DFT results

Task: estimate the detailed balance with unit sticking on r2SCAN+rVV10//rev-vdW-DF2 result for adsorbed N$_2$ on Al/Sc-terminated Al$_3$Sc(111) (remark: the same calculation in rev-vdW-DF2 missed its lab check on binding energies).
Answer: log10 of the desorption rate constant in s⁻¹ at 200 °C 7.4, log10 of the desorption rate constant in s⁻¹ at 300 °C 9.1 and log10 of the desorption rate constant in s⁻¹ at 400 °C 10.2

Q: What does detailed balance with unit sticking on r2SCAN+rVV10//rev-vdW-DF2 give for Al(2,4-pentanedionato)(CH$_3$)$_2$ adsorbed on the (111) face of Rh (acac: acetylacetonate) (remark: the same calculation in rev-vdW-DF2 missed its lab check on binding energies; a bond is so stretched that an adsorbate may be little more than its pieces; some starts fell apart, so it may be short-lived; the slab's lower magnetic state isn't used)?
A: The log10 of the desorption rate constant in s⁻¹ at 200 °C is -9.1, the log10 of the desorption rate constant in s⁻¹ at 300 °C is -3.9 and the log10 of the desorption rate constant in s⁻¹ at 400 °C is -0.2.

Q: What does detailed balance with unit sticking on r2SCAN+rVV10//rev-vdW-DF2 give for SiH3Br adsorbed on Si-terminated ZrSi2(021) (axes c < a < b) (remark: the same calculation in rev-vdW-DF2 missed its lab check on binding energies)?
A: The log10 of the desorption rate constant in s⁻¹ at 200 °C is 10.9, the log10 of the desorption rate constant in s⁻¹ at 300 °C is 11.8 and the log10 of the desorption rate constant in s⁻¹ at 400 °C is 12.3.

Q: What does detailed balance with unit sticking on rev-vdW-DF2 give for SiHCl$_3$ surface species on an MoSi$_2$(112) slab (tetragonal, Si-terminated) (remark: this method missed its lab check on binding energies)?
A: The log10 of the desorption rate constant in s⁻¹ at 200 °C is 12.3, the log10 of the desorption rate constant in s⁻¹ at 300 °C is 12.8 and the log10 of the desorption rate constant in s⁻¹ at 400 °C is 13.2.

Task: estimate the detailed balance with unit sticking on rev-vdW-DF2 result for SiFI3 adsorbed on Si-terminated C54-TiSi2(111) (remark: this method missed its lab check on binding energies).
Answer: log10 of the desorption rate constant in s⁻¹ at 200 °C 10.8, log10 of the desorption rate constant in s⁻¹ at 300 °C 11.9 and log10 of the desorption rate constant in s⁻¹ at 400 °C 12.6

Q: What does detailed balance with unit sticking on r2SCAN+rVV10//rev-vdW-DF2 give for chd adsorbed on Mo/N-terminated β-Mo2N(001) (chd: 1,3-cyclohexadiene) (remark: the same calculation in rev-vdW-DF2 missed its lab check on binding energies)?
A: The log10 of the desorption rate constant in s⁻¹ at 200 °C is -13.6, the log10 of the desorption rate constant in s⁻¹ at 300 °C is -8.0 and the log10 of the desorption rate constant in s⁻¹ at 400 °C is -4.1.

Task: estimate the detailed balance with unit sticking on optB88-vdW//rev-vdW-DF2 result for adsorbed CH$_3$CH(CH$_3$)CH$_3$ on N/Ti-terminated TiN(100) (remark: the same calculation in rev-vdW-DF2 missed its lab check on binding energies).
Answer: log10 of the desorption rate constant in s⁻¹ at 200 °C 10.1, log10 of the desorption rate constant in s⁻¹ at 300 °C 10.9 and log10 of the desorption rate constant in s⁻¹ at 400 °C 11.4

Task: estimate the detailed balance with unit sticking on optB88-vdW//rev-vdW-DF2 result for CH3CH(CH3)CHC(CH3)CH3 adsorbed on Ru(0001) (remark: the same calculation in rev-vdW-DF2 missed its lab check on binding energies).
Answer: log10 of the desorption rate constant in s⁻¹ at 200 °C 5.2, log10 of the desorption rate constant in s⁻¹ at 300 °C 7.6 and log10 of the desorption rate constant in s⁻¹ at 400 °C 9.2

Task: estimate the detailed balance with unit sticking on r2SCAN+rVV10//rev-vdW-DF2 result for HCl on the (111) surface of nickel (remark: the same calculation in rev-vdW-DF2 missed its lab check on binding energies).
Answer: log10 of the desorption rate constant in s⁻¹ at 200 °C 10.4, log10 of the desorption rate constant in s⁻¹ at 300 °C 10.8 and log10 of the desorption rate constant in s⁻¹ at 400 °C 11.1

Task: estimate the detailed balance with unit sticking on optB88-vdW//rev-vdW-DF2 result for adsorbed NO on Al/Ir-terminated IrAl(110) (remark: the same calculation in rev-vdW-DF2 missed its lab check on binding energies).
Answer: log10 of the desorption rate constant in s⁻¹ at 200 °C -3.4, log10 of the desorption rate constant in s⁻¹ at 300 °C 0.0 and log10 of the desorption rate constant in s⁻¹ at 400 °C 2.3

Task: estimate the detailed balance with unit sticking on optB88-vdW//rev-vdW-DF2 result for cyclo[CH2CH2CH2CH2CH2] adsorbed on Al-terminated γ-TiAl(110) (remark: the same calculation in rev-vdW-DF2 missed its lab check on binding energies).
Answer: log10 of the desorption rate constant in s⁻¹ at 200 °C 11.2, log10 of the desorption rate constant in s⁻¹ at 300 °C 11.9 and log10 of the desorption rate constant in s⁻¹ at 400 °C 12.3

Task: estimate the detailed balance with unit sticking on rev-vdW-DF2 result for SiF$_2$ on Si-terminated NiSi$_2$(111) (remark: this method missed its lab check on binding energies).
Answer: log10 of the desorption rate constant in s⁻¹ at 200 °C 2.5, log10 of the desorption rate constant in s⁻¹ at 300 °C 4.9 and log10 of the desorption rate constant in s⁻¹ at 400 °C 6.6

Q: What does detailed balance with unit sticking on rev-vdW-DF2 give for SiH$_2$F$_2$ on the (110) surface of tungsten (remark: this method missed its lab check on binding energies)?
A: The log10 of the desorption rate constant in s⁻¹ at 200 °C is -7.1, the log10 of the desorption rate constant in s⁻¹ at 300 °C is -3.0 and the log10 of the desorption rate constant in s⁻¹ at 400 °C is -0.1.

Q: What does detailed balance with unit sticking on optB88-vdW//rev-vdW-DF2 give for I2 on Si-terminated CoSi$_2$(111) (remark: the same calculation in rev-vdW-DF2 missed its lab check on binding energies; some starts fell apart, so it may be short-lived)?
A: The log10 of the desorption rate constant in s⁻¹ at 200 °C is 4.0, the log10 of the desorption rate constant in s⁻¹ at 300 °C is 5.9 and the log10 of the desorption rate constant in s⁻¹ at 400 °C is 7.3.

Q: What does detailed balance with unit sticking on optB88-vdW//rev-vdW-DF2 give for CO$_2$ on the (321) surface of molybdenum (remark: the same calculation in rev-vdW-DF2 missed its lab check on binding energies)?
A: The log10 of the desorption rate constant in s⁻¹ at 200 °C is -5.3, the log10 of the desorption rate constant in s⁻¹ at 300 °C is -1.5 and the log10 of the desorption rate constant in s⁻¹ at 400 °C is 1.1.

Q: What does detailed balance with unit sticking on r2SCAN+rVV10//rev-vdW-DF2 give for SiCl$_3$F on Si-terminated Mo$_3$Si(110) (remark: the same calculation in rev-vdW-DF2 missed its lab check on binding energies)?
A: The log10 of the desorption rate constant in s⁻¹ at 200 °C is 11.9, the log10 of the desorption rate constant in s⁻¹ at 300 °C is 12.5 and the log10 of the desorption rate constant in s⁻¹ at 400 °C is 12.9.

Q: What does detailed balance with unit sticking on rev-vdW-DF2 give for SiH4 adsorbed on Si-terminated tetragonal WSi2(112) (remark: this method missed its lab check on binding energies)?
A: The log10 of the desorption rate constant in s⁻¹ at 200 °C is 11.5, the log10 of the desorption rate constant in s⁻¹ at 300 °C is 11.7 and the log10 of the desorption rate constant in s⁻¹ at 400 °C is 11.8.

Task: estimate the detailed balance with unit sticking on RPBE//rev-vdW-DF2 result for CuI on the (111) surface of copper (remark: the same calculation in rev-vdW-DF2 missed its lab check on binding energies).
Answer: log10 of the desorption rate constant in s⁻¹ at 200 °C -1.8, log10 of the desorption rate constant in s⁻¹ at 300 °C 1.2 and log10 of the desorption rate constant in s⁻¹ at 400 °C 3.3

Q: What does detailed balance with unit sticking on rev-vdW-DF2 give for Al(dmap)I2 adsorbed on Al-terminated θ-CuAl2(001) (dmap: 1-dimethylamino-2-propoxide) (remark: this method missed its lab check on binding energies; some starts fell apart, so it may be short-lived)?
A: The log10 of the desorption rate constant in s⁻¹ at 200 °C is -3.8, the log10 of the desorption rate constant in s⁻¹ at 300 °C is 0.0 and the log10 of the desorption rate constant in s⁻¹ at 400 °C is 2.7.

Q: What does detailed balance with unit sticking on r2SCAN+rVV10//rev-vdW-DF2 give for Al(Me-amd)Cl$_2$* on mixed Al/Rh-terminated RhAl(110) (Me-amd: N,N'-dimethylacetamidinate) (remark: the same calculation in rev-vdW-DF2 missed its lab check on binding energies)?
A: The log10 of the desorption rate constant in s⁻¹ at 200 °C is -0.7, the log10 of the desorption rate constant in s⁻¹ at 300 °C is 3.0 and the log10 of the desorption rate constant in s⁻¹ at 400 °C is 5.5.

Task: estimate the detailed balance with unit sticking on optB88-vdW//rev-vdW-DF2 result for F atom adsorbed on the Al-terminated Al$_3$Ti(110) surface (remark: the same calculation in rev-vdW-DF2 missed its lab check on binding energies).
Answer: log10 of the desorption rate constant in s⁻¹ at 200 °C -42.5, log10 of the desorption rate constant in s⁻¹ at 300 °C -32.5 and log10 of the desorption rate constant in s⁻¹ at 400 °C -25.5

Q: What does detailed balance with unit sticking on optB88-vdW//rev-vdW-DF2 give for Ta(CH$_3$O)$_5$ on Si-terminated TaSi$_2$(10$\bar{1}$2) (remark: the same calculation in rev-vdW-DF2 missed its lab check on binding energies)?
A: The log10 of the desorption rate constant in s⁻¹ at 200 °C is 3.4, the log10 of the desorption rate constant in s⁻¹ at 300 °C is 6.6 and the log10 of the desorption rate constant in s⁻¹ at 400 °C is 8.7.

Task: estimate the detailed balance with unit sticking on rev-vdW-DF2 result for adsorbed Al(CH$_2$CHCH$_2$)(CH$_3$)$_2$ on Al/Ni-terminated NiAl(110) (remark: this method missed its lab check on binding energies).
Answer: log10 of the desorption rate constant in s⁻¹ at 200 °C 4.5, log10 of the desorption rate constant in s⁻¹ at 300 °C 6.9 and log10 of the desorption rate constant in s⁻¹ at 400 °C 8.6

Q: What does detailed balance with unit sticking on optB88-vdW//rev-vdW-DF2 give for C$_2$H$_6$ on Al-terminated RuAl(100) (remark: the same calculation in rev-vdW-DF2 missed its lab check on binding energies)?
A: The log10 of the desorption rate constant in s⁻¹ at 200 °C is 11.4, the log10 of the desorption rate constant in s⁻¹ at 300 °C is 11.7 and the log10 of the desorption rate constant in s⁻¹ at 400 °C is 11.8.